Relaxed structures from a DFT study of the aqueous cleavage of the Si-O bond of SiF3-OSn(OH)3 (a cluster model of a silicate of Sn) by HF with H3O⁺; 3 further explicit waters, its parts already together

They can include metastable forms and fragments. Learned potentials proposed many of the starting structures.

The reactants' complex (4 F, 13 H, 8 O, 1 Si and 1 Sn atoms, charge +1, singlet), relaxed in B3LYP-D4 in a continuum of water:
27
pbc="F F F"
O 2.363 1.711 0.706
Sn 0.824 0.533 0.251
O 0.479 1.466 -1.695
O -0.578 2.037 1.013
O -0.811 -0.569 -0.168
Si -1.558 -1.403 -1.263
F -2.848 -0.656 -1.83
F -0.683 -1.754 -2.547
F -2.094 -2.794 -0.707
F 1.343 -3.194 -0.308
O -1.828 2.717 -1.241
O 1.994 -0.906 -0.59
O 0.269 -2.836 2.167
O 0.691 -0.325 2.201
H 2.064 2.551 1.091
H 1.207 2.024 -2.022
H -1.207 2.37 0.312
H -1.993 3.648 -1.466
H -2.63 2.234 -1.5
H -1.115 1.743 1.77
H -0.681 -3.035 2.172
H 2.945 -0.766 -0.452
H 1.656 -2.216 -0.434
H 0.507 -1.344 2.221
H -0.359 2.01 -1.737
H 1.452 -0.147 2.781
H 0.59 -3.101 1.276

The products' complex (4 F, 13 H, 8 O, 1 Si and 1 Sn atoms, charge +1, singlet), relaxed in B3LYP-D4 in a continuum of water:
27
pbc="F F F"
O 1.791 -0.184 2.483
Sn 0.244 -0.397 1.267
O 1.404 -0.145 -0.534
O -0.858 -0.792 3.107
O -1.526 -0.637 0.414
Si -1.325 2.024 -2.286
F -2.955 2.358 -2.49
F -1.623 0.413 -2.347
F 0.342 1.667 -2.106
F -0.972 2.797 -3.672
O 1.78 -2.673 -1.299
O 0.655 -2.551 1.12
O -1.279 2.766 -0.79
O -0.083 1.741 1.3
H 2.608 -0.026 1.981
H 1.035 0.508 -1.185
H -0.472 -0.468 3.942
H 1.254 -3.038 -2.029
H -1.804 -0.554 3.116
H -0.135 -3.112 1.218
H 1.073 -2.797 0.245
H -1.488 -0.474 -0.545
H 1.606 -0.998 -1.013
H 2.678 -3.024 -1.419
H -2.121 3.152 -0.502
H -0.522 2.163 0.49
H 0.693 2.281 1.534

An intermediate (4 F, 13 H, 8 O, 1 Si and 1 Sn atoms, charge +1, singlet), relaxed in B3LYP-D4 in a continuum of water:
27
pbc="F F F"
O 2.343 1.484 1.666
Sn 1.035 0.791 0.353
O 2.692 0.906 -1.059
O 0.512 2.803 -0.278
O -0.027 0.115 -1.149
Si -1.427 0.294 -1.957
F -1.42 0.562 -3.565
F -1.513 -1.392 -2.261
F -2.875 0.209 -1.21
F -1.475 2.016 -1.722
O -0.442 -2.752 -0.143
O 1.51 -1.27 0.733
O -1.918 -1.42 1.745
O -0.635 0.75 1.671
H 1.97 1.507 2.563
H 2.591 0.379 -1.873
H -0.308 2.747 -0.84
H -0.37 -3.712 -0.259
H -0.775 -2.383 -0.992
H 0.36 3.466 0.42
H -1.479 -2.006 1.081
H 1.738 -1.502 1.651
H 0.799 -1.919 0.408
H -0.462 1.043 2.583
H 3.585 0.727 -0.711
H -1.182 -0.143 1.715
H -2.828 -1.301 1.43

An intermediate (4 F, 13 H, 8 O, 1 Si and 1 Sn atoms, charge +1, singlet), relaxed in B3LYP-D4 in a continuum of water:
27
pbc="F F F"
O 1.816 0.155 0.053
Sn 0.384 -0.593 -1.139
O 0.484 1.303 -2.235
O -0.815 -1.419 -2.48
O -1.076 0.295 0.08
Si -1.257 1.828 1.091
F -0.56 2.67 -0.206
F -2.807 2.003 0.514
F -1.339 3.192 2.036
F -1.743 0.827 2.37
O -0.464 -1.714 2.51
O 0.362 -2.29 0.158
O 0.51 1.591 1.692
O 1.985 -1.398 -2.382
H 2.49 0.656 -0.436
H 0.103 2.015 -1.662
H -1.717 -1.067 -2.403
H -0.918 -0.847 2.51
H 0.589 1.239 2.594
H 0.037 -2.073 1.115
H -0.166 -3.041 -0.166
H -1.84 -0.292 0.201
H -0.003 1.323 -3.079
H 0.271 -1.619 3.137
H 1.131 1.038 1.091
H 1.746 -2.086 -3.031
H 2.798 -1.694 -1.932

An intermediate (4 F, 13 H, 8 O, 1 Si and 1 Sn atoms, charge +1, singlet), relaxed in B3LYP-D4 in a continuum of water:
27
pbc="F F F"
O -1.284 2.724 0.802
Sn -0.847 1.065 -0.197
O -1.969 1.819 -1.915
O -0.325 -0.477 -1.593
O 0.585 0.276 1.103
Si 2.102 -0.79 0.952
F 2.977 0.344 1.83
F 1.631 -1.56 2.375
F 2.452 0.084 -0.494
F 3.424 -1.79 0.723
O -1.223 -2.452 0.933
O -2.288 -0.241 0.37
O 1.052 -1.903 -0.013
O 0.885 2.097 -1.007
H -2.1 2.617 1.319
H -1.734 1.499 -2.806
H 0.289 -1.151 -1.118
H -1.198 -2.6 1.895
H 0.131 -0.175 -2.399
H -2.862 0.119 1.067
H -1.73 -1.548 0.756
H 0.305 0.363 2.029
H -2.044 2.789 -1.972
H -0.241 -2.299 0.601
H 1.529 -2.67 -0.364
H 0.823 2.385 -1.937
H 1.661 1.477 -0.938

An intermediate (4 F, 13 H, 8 O, 1 Si and 1 Sn atoms, charge +1, singlet), relaxed in B3LYP-D4 in a continuum of water:
27
pbc="F F F"
O 2.069 0.477 -0.064
Sn 0.525 -0.339 -0.995
O 0.463 -1.965 0.409
O 2.096 -1.376 -2.125
O -0.919 0.791 0.102
Si -2.366 1.565 -0.333
F -3.751 0.725 -0.452
F -2.386 3.147 -0.705
F -2.667 1.908 1.273
F -2.023 1.205 -1.961
O 1.147 -1.437 2.872
O -0.752 -1.355 -2.113
O -0.108 0.982 2.48
O 0.62 1.215 -2.557
H 1.775 1.063 0.653
H 0.74 -1.786 1.366
H 2.89 -1.651 -1.631
H 0.789 -2.052 3.533
H 2.106 -1.416 3.026
H 1.808 -2.143 -2.652
H -0.64 0.868 1.11
H -1.467 -0.772 -2.421
H -0.373 -2.463 0.429
H -0.817 1.124 3.126
H 0.33 0.137 2.736
H -0.274 1.563 -2.755
H 1.184 1.984 -2.35
